formula & system & method & remark & Mo 3d5/2 core-level binding energy relative to E$_F$ (calibrated against one experimental peak) [eV] & Mo 3d5/2 binding energy shift relative to the substrate peak [eV] \\
\hline
(110) surface of molybdenum with a 2×1 superstructure of oxygen in threefold hollows at half-monolayer coverage & surface Mo atom (bonded to O and 10 Mo, and to C of the adsorbate; 1.2 Å below the adsorbate-free surface's top heavy atom) beside intact adsorbed 3-hexyne, coverage = 0.89/nm2 & RPBE ΔSCF on r²SCAN+rVV10 geometries & its lab check passed, but had no case like this; a bond of the surface opens & 227.92 & 0.03 \\